Calculated properties

According to PBEsol, Al4P3As (No. 160) (-0.5% biaxial strain in the (0001) plane) has a ΔE vs. the undeformed cell of 0.627 meV per atom and a mean in-plane stress (negative in compression) of -0.910 GPa.